Calculated properties

Formula	Symmetry	Case	Method	Remark	¹¹⁵In isotropic hyperfine constant [MHz]	¹¹⁵In anisotropic HF coupling A_aniso (A∥ = A_iso + 2A_aniso) [MHz]
zinc-blende indium monophosphide	F-43m, no. 216	P_In–P_In center, charge +1, spin 1/2, about C1 symmetry, nucleus: In with 4 P at 2.54 to 2.61 Å, 6.35 Å from the atom with the most spin	DD-PBE0 on HSE06 geometries	this charge is never the stable one; the isotropic part lacks core polarization	111	5.48
bixbyite In2O3	Ia-3	vanadium (V, which isn't a vacancy) on In's site, charge +1, spin 1/2, on the In site with 6 O at a mean 2.19 Å, about C2 symmetry, nucleus: In with 6 O at 2.13 to 2.26 Å, 3.35 Å from the atom with the most spin, mean of 2 alike	DD-PBE0 on HSE06 geometries	the isotropic part lacks core polarization	104	2.80